compound & symmetry & system & expt. & theory & remark & result \\
\hline
rhombohedral BaO3Ti & - & - & BaO3Ti (P4mm): smallest direct gap = 3.05 eV (298 K, optical absorption) & HSE06 & - & calculated smallest direct gap 4.347 eV \\
MoNbZr & P3m1 & - & - & PBEsol & without LO-TO splitting & highest-frequency Γ mode without LO–TO splitting 182 cm-1 \\
Pd3Al2 & I4/mmm & - & - & HSE06 & - & DOS within ~0.2 eV of EF 0.264 states/eV per atom \\
Cu4HfLi & F-43m & - & - & r2SCAN & - & theoretical density 8.965 g/cm^3; average nearest-neighbor distance 2.563 Å; a 6.880 Å; ⟨d⟩ from the Hf site to its 16 NNs 2.885 Å \\
ordered Mg0.75Zn0.25Se & P-43m & - & - & PET-OMat-S (machine-learned potential) & - & cell volume per atom 26.1 A^3/atom \\
LaAuZnSb2 & P3m1 & - & - & PET-OMat-S (machine-learned potential) & without LO-TO splitting & highest-frequency Γ mode without LO–TO splitting 167 cm-1 \\
AlBN2 & R3m & at 1.5 GPa & - & AM05 & - & cell volume per atom 8.1 A^3/atom \\
ZrAgGa & P-6m2 & - & - & LDA (VWN) & - & DOS within ~0.2 eV of EF 0.701 states/eV per atom; avg. Fermi velocity vF 3.711 10⁵ m/s \\
NbPd2 & Immm & - & - & TM & - & cell volume per atom 15.4 A^3/atom \\
Ag4AuNi & P4/mmm & on the lattice of Rh4NiAu & - & AM05+SOC & - & DOS within ~0.2 eV of EF 0.395 states/eV per atom \\
AlCaPt2Zr & I-4m2 & - & - & PET-OMAD-S (machine-learned potential) & - & compression modulus 109 GPa \\
MgZnTe2 & P-4m2 & -0.75% biaxial strain in the (001) plane & - & PBEsol & - & calculated energy band gap 1.64 eV \\
GeO4Ti & I-4m2 & -3.6% biaxial strain in the (110) plane, other dimensions held & - & SevenNet-l3i5 (machine-learned potential) & - & lowest zone-center optical phonon frequency (negative if imaginary) 148.9 cm-1 \\
CHfInNb & P-3m1 & - & - & HSE06 & - & DOS within ~0.2 eV of EF 0.194 states/eV per atom \\
La2InN & P63/mmc & - & - & PBEsol & - & compression modulus 60 GPa \\
IrRuW2 & Cmmm & - & - & HSE06 & - & calculated energy band gap 0.00 eV \\
Br4Cl2Rb2Ti & C2/m & - & - & HSE06 & - & calculated energy band gap 2.79 eV \\
AsSb2Sc4Te & Cmmm & - & - & PET-OMat-S (machine-learned potential) & - & G_Hill 38.82 GPa; aggregate Young's modulus Y (VRH) 97.87 GPa; VRH Poisson's ratio 0.261; polycrystalline longitudinal elastic wave velocity vl 4.738 km/s; speed of sound (shear waves, polycrystal) 2.696 km/s; ΘD (elastic) 307.9 K \\
F3O4PPb3 & P1 & - & - & PBEsol & doubtful & mh* (harmonic average over directions) 2.119 m0 \\
LaPtTe & P-6m2 & - & - & r2SCAN+rVV10 & - & E_form -1.30 eV per atom \\
Ag3Ga & P-6m2 & on the lattice of AuAg3 & - & LDA & - & DOS within ~0.2 eV of EF 0.220 states/eV per atom \\
MgZnO2 & P4/mmm & +1% uniaxial strain along [110] & - & r2SCAN & - & mean transverse normal strain -0.300 % \\
Si2Ta3Ti & Fmm2 & - & - & HSEsol & without LO-TO splitting & highest-frequency Γ mode without LO–TO splitting 453 cm-1 \\
MgSc2SnN4 & I-42m & - & - & PET-OMat-S (machine-learned potential) & - & elastic stiffness coefficient c44 65.51 GPa; VRH Poisson's ratio 0.325; polycrystalline longitudinal elastic wave velocity vl 6.797 km/s; speed of sound (shear waves, polycrystal) 3.461 km/s; ΘD (elastic) 472.6 K \\